DFT results

Calculations on a free-standing (-101) film of 8 cation layers cut from monoclinic (P21/c) ZrO2 (with 1 NH3 taken up on each face per 35 Å² cell) with r2SCAN+rVV10 (remark: not checked against measurements; sensitive to the arrangement of H; the k-mesh can miss a band edge) yield an electron affinity (EA) based on the bulk conduction band edge, averaged over the top and bottom surfaces of 1.48 eV.
With one-shot HSE06 on r2SCAN+rVV10 orbitals and geometries, we obtain for a free-standing (111) slab of polar orthorhombic (Pca21) HfO2 with 5 cation layers (polar axis: c, biaxial strain: +3%, adsorbates: none) (remark: not checked against measurements; the k-mesh can miss a band edge) an electron affinity of the P+ face measured from the bulk E_C of 1.40 eV and a χ (bulk CBM, P⁻ surface) of 2.21 eV.